(La,Ce):Hf0.5Zr0.5O2, tetragonal P42/nmc, 12.5% La plus 6.25% Ce cation-site substitution with compensating vacancies on 3.12% of O sites, unstressed, disorder represented by a single Hf13Zr13La4Ce2O62 quasirandom cell by r2SCAN+rVV10 (remark: this method missed its lab check; the polar phase is strongly distorted; the tetragonal cell is distorted, and is tetragonal only on average) -> total energy relative to the ferroelectric orthorhombic phase (Pca21) -12.9 meV per formula unit
(Al,Sc):HfO2, tetragonal P42/nmc, 3.12% Al plus 3.12% Sc cation-site substitution with compensating vacancies on 1.56% of O sites, unstressed, disorder represented by a single Hf30AlScO63 quasirandom cell by r2SCAN+rVV10 (remark: this method missed its lab check; the tetragonal cell is distorted, and is tetragonal only on average) -> total energy relative to the ferroelectric orthorhombic phase (Pca21) 29.5 meV per formula unit
Si-doped antipolar o-Hf0.5Zr0.5O2 (Pbca) with Si on 6.25% of cation sites and 3.12% of O sites vacant without charge compensation, unstressed, disorder represented by a single Hf15Zr15Si2O62 quasirandom cell by DFT-r2SCAN (remark: not checked against measurements; the polar phase is strongly distorted) -> total energy relative to the ferroelectric orthorhombic phase (Pca21) 32.5 meV per formula unit
monoclinic P21/c Hf0.5Zr0.5O2 with 12.5% cation-site Fe doping and 3.12% of O sites vacant for charge compensation, unstressed, disorder represented by a single Hf14Zr14Fe4O62 quasirandom cell by DFT-PBEsol (remark: not checked against measurements) -> total energy relative to the ferroelectric orthorhombic phase (Pca21) -52.0 meV per formula unit
La-doped tetragonal (P42/nmc) Hf0.5Zr0.5O2 with La on 12.5% of cation sites and compensating vacancies on 3.12% of O sites, unstressed, disorder represented by a single Hf14Zr14La4O62 quasirandom cell by DFT-PBEsol (remark: the same calculation in r2SCAN+rVV10 missed its lab check; the tetragonal cell is distorted, and is tetragonal only on average) -> total energy relative to the ferroelectric orthorhombic phase (Pca21) -30.2 meV per formula unit
antipolar orthorhombic (Pbca) ZrO2 with Al on 3.12% of the cation sites, Gd on 3.12% of the cation sites and compensating vacancies on 1.56% of the O sites, stress-free, one quasi-random Zr30AlGdO63 cell by DFT-r2SCAN (remark: not checked against measurements) -> total energy relative to the ferroelectric orthorhombic phase (Pca21) -7.4 meV per formula unit
Sc-Ta co-doped m-Hf0.5Zr0.5O2 (P21/c), 6.25 cat% Sc and 6.25 cat% Ta, unstressed, disorder represented by a single Hf14Zr14Sc2Ta2O64 quasirandom cell by DFT-PBEsol (remark: not checked against measurements) -> total energy relative to the ferroelectric orthorhombic phase (Pca21) -57.2 meV per formula unit
Sn-doped antipolar o-ZrO2 (Pbca) with Sn on 3.12% of cation sites and 3.12% of O sites vacant without charge compensation, unstressed, disorder represented by a single Zr31SnO62 quasirandom cell by r2SCAN+rVV10 (remark: not checked against measurements) -> total energy relative to the ferroelectric orthorhombic phase (Pca21) -4.2 meV per formula unit
monoclinic (P21/c) ZrO2 with Gd on 6.25% of the cation sites, Ti on 3.12% of the cation sites and compensating vacancies on 1.56% of the O sites, stress-free, one quasi-random Zr29Gd2TiO63 cell by DFT-PBEsol (remark: not checked against measurements) -> total energy relative to the ferroelectric orthorhombic phase (Pca21) -46.2 meV per formula unit
In/Ta co-doped orthorhombic Pbcn Hf0.5Zr0.5O2 with 3.12% In and 3.12% Ta on the cation sites, unstressed, disorder represented by a single Hf15Zr15InTaO64 quasirandom cell by r2SCAN+rVV10 (remark: not checked against measurements) -> total energy relative to the ferroelectric orthorhombic phase (Pca21) 75.2 meV per formula unit
monoclinic (P21/c) HfO2 with Al on 12.5% of the cation sites and compensating vacancies on 3.12% of the O sites, with the dopants filling adjacent cation planes in turn, normal to the polar phase's a axis, Hf28Al4O62 supercell, cell shape and volume relaxed to zero stress by DFT (LDA) (remark: not checked against measurements) -> total energy relative to the ferroelectric orthorhombic phase (Pca21) -68.8 meV per formula unit
antipolar o-Hf0.5Zr0.5O2 (Pbca) with Ti substituted at 12.5% of the cation sites, unstressed, disorder represented by a single Hf14Zr14Ti4O64 quasirandom cell by DFT (LDA) (remark: not checked against measurements) -> total energy relative to the ferroelectric orthorhombic phase (Pca21) -12.6 meV per formula unit
antipolar orthorhombic Pbca Hf0.5Zr0.5O2 with cation fractions of 12.5% indium and 12.5% niobium, unstressed, disorder represented by a single Hf12Zr12In4Nb4O64 quasirandom cell by DFT (LDA) (remark: not checked against measurements) -> total energy relative to the ferroelectric orthorhombic phase (Pca21) -14.5 meV per formula unit
non-polar orthorhombic (Pbcn) HfO2 with Al on 6.25% of the cation sites and compensating vacancies on 1.56% of the O sites, with the dopants filling adjacent cation planes in turn, normal to the polar phase's c axis, Hf30Al2O63 supercell, cell shape and volume relaxed to zero stress by DFT-r2SCAN (remark: not checked against measurements) -> total energy relative to the ferroelectric orthorhombic phase (Pca21) 13.8 meV per formula unit
Sc/Ta co-doped orthorhombic Pbcn ZrO2 with 6.25% Sc and 6.25% Ta on the cation sites, unstressed, disorder represented by a single Zr28Sc2Ta2O64 quasirandom cell by HSE06 on r2SCAN+rVV10 geometries (remark: not checked against measurements) -> total energy relative to the ferroelectric orthorhombic phase (Pca21) 26.9 meV per formula unit
monoclinic P21/c HfO2 with 12.5% cation-site Fe doping and 3.12% of O sites vacant for charge compensation, unstressed, disorder represented by a single Hf28Fe4O62 quasirandom cell by r2SCAN+rVV10 (remark: not checked against measurements) -> total energy relative to the ferroelectric orthorhombic phase (Pca21) -43.0 meV per formula unit